Calculated properties

BaPb₄Se₅(0 1 0) surface [Immm], 9.3 Å slab
functional: HSE
ionization energy: 4.7 eV

Ca₅Ga₂N₄ [P2₁/c], Sc substitutional on Ca (Sc_{Ca}) (site 3 of 3), 1 out of 20
functional: r2SCAN+rVV10
remark: doubtful: the moment doesn't fit the electron count, so bands are partly filled on this k-mesh
total magnetic moment per cell: 2.705 Bohr magnetons
maximum atom-resolved spin moment: 0.054 Bohr magnetons

InLiMgO₃(0 1 0) surface [Imm2], 10.7 Å slab
functional: SCAN
remark: doubtful: it includes the strain energy of another functional's geometry
γ_surf: 1.0 J m⁻²

CoTa₈(1 1 0) surface [I4/mmm], 20.3 Å slab
functional: HISS
remark: doubtful: it includes the strain energy of another functional's geometry
γ_surf: 2.9 J m⁻²

Ca2MgAg3 [P-3m1]
functional: r²SCAN
cell length a: 5.068 Å
c: 12.30 Å

Ge₂Mn [I4/mcm]
functional: HSE
density of states within about 0.2 eV of the Fermi energy: 0.361 states/eV per atom
near-EF spin polarization: -17.74 %
maximum atom-resolved spin moment: 3.188 Bohr magnetons

KN₃(112̄0) surface [R3̄m], 8.3 Å slab
functional: SCAN+rVV10
calculated smallest direct gap: 4.397 eV

ordered GeS₀.₂₅Se₀.₇₅ [Pm], Ga substitutional on Ge (Ga_{Ge}) (site 3 of 4), 12.5% Ga doping
functional: r2SCAN+rVV10
cell length a: 4.707 Å
lattice constant b: 3.700 Å
c: 10.43 Å
mean distance between the dopant and its 3 nearest neighbours: 2.504 Å
ΔV/V (per-atom volumes): -1.562 %

BaP₂SrZn [Cmc2₁]
functional: r²SCAN
calculated energy gap: 0.9 eV

CaPb4Se5 [I4/m]
functional: HSE
crystal density: 7.275 g/cm³
mean nearest-neighbour (NN) spacing: 3.016 Å
cell length a: 9.700 Å
c: 6.131 Å
average distance from Se to its 6 nearest neighbors: 3.067 Å

MgSe₃TeZn₃ [R3m], In substitutional on Zn (In_{Zn}) (site 3 of 3), 1 out of 12
functional: r²SCAN
energy of substitution: 1.6 eV

PdPt₄Ru [P4/mmm]
functional: optB88-vdW
density of states within about 0.2 eV of the Fermi energy: 1.373 states/eV per atom

Ba₄BrHN₂(112̄0) surface [R3̄m], 10.0 Å slab
functional: PET-OMAD-S (machine-learned potential)
γ_surf: 0.5 J m⁻²

Mg₂O₄Zr [I4₁/amd], Ga substitutional on Mg (Ga_{Mg}), 1 out of 8
functional: r²SCAN
energy of substitution: 4.7 eV

SnGe8Si3 [Cm]
functional: HSE
calculated largest eigenvalue gap in the neighborhood of the Fermi level: 0.703 eV
calculated occupied-unoccupied gap: 0.703 eV

LiO₆ScTi₂ [R3], Hf substitutional on Ti (Hf_{Ti}) (6-fold site), 1 out of 8
functional: r²SCAN
energy of substitution: -1.1 eV

H₆K₂Mn(1 1 0) surface [Fm3̄m], 5.7 Å slab
functional: HSE
ionization energy: 6.3 eV

Sc3RhAl3Si2 [P-62m], Sn substituting for Al, 1 in 9
functional: r2SCAN+SOC
density of states within about 0.4 eV of the Fermi energy: 0.359 states/eV per atom

langasite-type Al₃Ca₃NbO₁₄Si₂, In substitutional on Al (In_{Al}), 1 out of 6
functional: DD-RSH-CAM
calculated largest eigenvalue gap in the neighborhood of the Fermi level: 7.585 eV
calculated occupied-unoccupied gap: 7.585 eV

CoO₃Te(0 0 1) surface [Pnma], 5.3 Å slab
functional: HISS
remark: not the ground state
calculated energy gap: 4.4 eV

Nb5W [Cmmm], neutral Nb vacancy (next to 12 Nb and 2 W), 24-atom cell, Nb-rich
functional: MACE-MPA-0 (machine-learned potential)
E_form: 3.2 eV

KO₂Rh [R3̄m], Co substitutional on Rh (Co_{Rh}), 1 out of 7
functional: LAK
remark: doubtful: it includes the strain energy of another functional's geometry
energy of substitution: -0.3 eV

ordered Ta₀.₆₂₅Nb₀.₃₇₅(1 1 0) surface [P4/mmm], 7.0 Å slab
functional: HSE
electron work function: 4.9 eV

AlAu(0 0 1) surface [P4/nmm], 15.8 Å slab
functional: r2SCAN+D4
density of states within about 0.2 eV of the Fermi energy: 0.227 states/eV per atom